MACE-MPA-0 (machine-learned potential) gives the (001) surface of NaBiSe₂ (space group Fd3̄m) (d_slab = 12.1 Å) a surface energy of 0.22 J/m2. PET-OMat-S (machine-learned potential) gives the (110) surface of Cr₂In (space group I4/mmm) (d_slab = 8.5 Å) a surface energy of 1.30 J/m2. PET-MAD-S 1.6 (machine-learned potential) predicts that the (100) surface of MgZr₂TiBi₂ (space group Immm) (d_slab = 4.2 Å) has a surface energy of 1.08 J/m2. LDA predicts that the (001) surface of Cu (space group Fm3̄m) (d_slab = 10.7 Å) has a surface energy of 1.96 J/m2. As measured, Cu (Fm-3m) has a mean surface energy of 1.72 J/m² (solid at melting point). PBEsol+U gives the (110) surface of half-Heusler ScNiSb (space group F4̄3m) (d_slab = 6.4 Å) (remark: doubtful: it includes the strain energy of another functional's geometry) a surface energy of 1.57 J/m2. MACE-MPA-0 (machine-learned potential) gives the (001) surface of CsSbO₂ (space group C2/c) (d_slab = 9.4 Å) a surface energy of 0.25 J/m2. MACE-MPA-0+D3(BJ) (machine-learned potential) gives the (0001) surface of α-Ga₂O₃ (d_slab = 9.0 Å) a surface energy of 1.36 J/m2. PET-OMat-S (machine-learned potential) predicts that the (110) surface of PbGe (space group F4̄3m) (d_slab = 11.4 Å) has a surface energy of 0.46 J/m2. RPBE predicts that the (100) surface of MgTe3 (space group P-421m) (11.7 Å film) (remark: doubtful: it includes the strain energy of another functional's geometry) has a surface energy of -0.12 J/m2. SevenNet-l3i5 (machine-learned potential) gives the (101) surface of PaBr₄ (space group I4₁/amd) (d_slab = 11.8 Å) (remark: doubtful: the cells may differ in a second way, such as a distortion that only some of them made, so their differences needn't come from the stated change) a surface energy of -0.07 J/m2. PET-OMAD-S (machine-learned potential) gives the (001) surface of Hf₅Te₄ (space group I4/m) (d_slab = 3.8 Å) a surface energy of 1.26 J/m2. r2SCAN predicts that the (010) surface of Sb4Se3Te3 (space group C2/m) (8.3 Å film) (remark: doubtful: it includes the strain energy of another functional's geometry) has a surface energy of 0.19 J/m2. optB88-vdW predicts that the (100) surface of LaRhSi₃ (space group I4mm) (d_slab = 4.2 Å) (remark: doubtful: it includes the strain energy of another functional's geometry) has a surface energy of 1.31 J/m2. PBE predicts that the (100) surface of Sc₂Ni₂In (space group P4/mbm) (d_slab = 3.5 Å) (remark: doubtful: it includes the strain energy of another functional's geometry) has a surface energy of 1.41 J/m2. PBEsol gives the (110) surface of HfTa₂C₃ (space group I4/mmm) (d_slab = 6.7 Å) a surface energy of 1.76 J/m2. PBE predicts that the (112̄0) surface of HfMoFe₂Sb₂ (space group R3m) (d_slab = 4.2 Å) (remark: doubtful: it includes the strain energy of another functional's geometry) has a surface energy of 1.69 J/m2.